{"formula": "Na7CuTa4Sb4O24", "sg": "P-4", "xc": "r2SCAN", "calculated bandgap energy [eV]": 0.52}
{"formula": "ZnS0.375Te0.625/Zn0.9375Mg0.0625Se heterojunction, pseudomorphic on GaAs(001)", "xc": "HSE06 with spin–orbit coupling", "CBM of Zn0.9375Mg0.0625Se relative to ZnS0.375Te0.625 [eV]": -0.308, "VBM of ZnS0.375Te0.625 relative to Zn0.9375Mg0.0625Se [eV]": 0.875, "calculated energy gap of ZnS0.375Te0.625 [eV]": 1.80, "calculated energy gap of Zn0.9375Mg0.0625Se [eV]": 2.37}